Computed values

Calculations on NaInBi₂ (space group P4/mmm) with r2SCAN+rVV10 yield a net magnetization of 0.00 Bohr magnetons per atom.
With DFT-r2SCAN, we obtain for SrCd3Ge (space group I4mm) a net magnetization of 0.00 Bohr magnetons per atom.
Calculations on LiAgTe (space group F-43m) with r2SCAN+rVV10 yield a net magnetization of 0.00 Bohr magnetons per atom.
Calculations on LaIrGe3 (space group I4mm) with DFT-r2SCAN yield a net magnetization of 0.00 Bohr magnetons per atom.
With r2SCAN+rVV10, we obtain for Cs₃LiAg₂Te₃ (space group Cmcm) a net magnetization of 0.00 Bohr magnetons per atom.
With DFT-r2SCAN, we obtain for RbReO₄ (rubidium perrhenate) (space group I-42m) a net magnetization of 0.00 Bohr magnetons per atom.
Calculations on BaAuTl₂Bi (space group Cmcm) with DFT-r2SCAN yield a net magnetization of 0.00 Bohr magnetons per atom.
Calculations on Th3Ga (space group Cmcm) with DFT-PBE yield a net magnetization of 0.00 Bohr magnetons per atom.